Computed values

Compound	Symmetry	System	Method	Result
Ca9Bi3N2 (calcium bismuth nitride)	P-3m1	neutral missing nitrogen atom, simulation box of 28 atoms	SCAN+rVV10	density of electronic states g(E) within roughly 0.4 eV on either side of the Fermi level 0.461 states/eV per atom
DyNi2P2 (dysprosium nickel phosphide)	I4/mmm	yttrium replacing dysprosium, 1/5 substitution	PBEsol+U+SOC	density of electronic states g(E) within roughly 0.4 eV on either side of the Fermi level 0.341 states/eV per atom; cell spin magnetic moment 19.74 Bohr magnetons; maximum local spin moment 4.884 Bohr magnetons; max. abs. orbital moment on a single atom 2.830 Bohr magnetons
Ba2Pd3AgIn4 intermetallic	C222	lead replacing indium (site 2 of 3), 1/12 substitution	r²SCAN+rVV10	density of electronic states g(E) within roughly 0.4 eV on either side of the Fermi level 0.534 states/eV per atom
rock-salt tantalum monocarbide	Fm-3m	aluminum replacing tantalum, 6.25% Al-doped	PBEsol	density of electronic states g(E) within roughly 0.4 eV on either side of the Fermi level 0.320 states/eV per atom
L12 Ni3Ge	-	-	MS-PBEl	density of electronic states g(E) within roughly 0.4 eV on either side of the Fermi level 0.633 states/eV per atom
GaTa2C MAX phase	-	-	optB88-vdW	density of electronic states g(E) within roughly 0.4 eV on either side of the Fermi level 0.369 states/eV per atom
VSnSe4 (vanadium tin selenide)	-	sulfur replacing selenium (next to 2 Sn and 1 V) in a sheet, 12.5% S-doped	rVV10	density of electronic states g(E) within roughly 0.4 eV on either side of the Fermi level 0.477 states/eV per atom; spin polarisation near the Fermi level 41.45 %; cell spin magnetic moment 2.22 Bohr magnetons; maximum local spin moment 1.147 Bohr magnetons
V5Ga2Si (vanadium gallium silicide)	I4/mcm	aluminum replacing gallium, 12.5% Al-doped	PBEsol	density of electronic states g(E) within roughly 0.4 eV on either side of the Fermi level 0.617 states/eV per atom